Simulation summary

compound & space group & case & method & remark & result \\
\hline
NbMoGa$_6$ & P4/mmm, No. 123 & - & MACE-MPA-0 (machine-learned potential) & - & formation energy per atom -0.20 eV atom⁻¹ \\
TiMn$_2$Pt & P4/mmm, No. 123 & ferromagnetic alignment & MS-PBEl & doubtful & volume per atom 14.5 A^3/atom \\
Ba2Si3O8 & P21 & +0.75% biaxial strain in the (001) plane & HSE06 hybrid DFT & - & effective mass of electrons 0.46 mₑ \\
Mn$_2$Ga$_3$ & P$\bar{3}$m1, No. 164 & ferromagnetic order & RPA@PBEsol & doubtful: it includes the strain energy of another functional's geometry & formation energy per atom -0.12 eV atom⁻¹ \\